Simulation summary

Within r2SCAN+U, Mg14 O16 Ti1 V1 (No. 47) is found to have a nearest neighbours (Mg–O) of 2.03 Å, a nearest neighbours (Ti–O) of 2.11 Å and a nearest neighbours (V–O) of 2.11 Å.
Within r2SCAN+rVV10, Fr5 H1 I4 (No. 79) is found to have a nearest neighbours (Fr–H) of 3.19 Å and a nearest neighbours (Fr–I) of 3.80 Å.
Rb6CaCl8 (R-3) was studied in r2SCAN+rVV10, where its nearest neighbours (Ca–Cl) equals 2.74 Å and its nearest neighbours (Rb–Cl) equals 3.25 Å.
Ag1 Ga3 Sc4 (No. 123) was studied in DFT-r2SCAN, where its nearest neighbours (Sc–Ga) equals 2.90 Å and its nearest neighbours (Sc–Ag) equals 2.93 Å.